Simulation summary

transition-state theory on ωB97M-V//r²SCAN+rVV10 run on monoclinic HfO₂(001) (aminated, bridging NH₂: 3.8 nm⁻², bridging OH: 3.8 nm⁻²), reaction HfCl4 → HfCl3* + Cl*, 10 Pa gas pressure, 1.06 nm² cell (remark: r2SCAN+rVV10 missed its lab check on sticking probabilities; a lower path may exist; the product can fall back, so it assumes a further step that takes 1 s; the slab has a lower form; with estimated vibrations) finished: log10(r_net / s⁻¹) per site at 150 °C, competing reactions neglected = -7.6, log10(r_net / s⁻¹) per site at 250 °C, competing reactions neglected = -5.4, log10(r_net / s⁻¹) per site at 350 °C, competing reactions neglected = -4.6, log10(r_net / s⁻¹) per site at 450 °C, competing reactions neglected = -4.0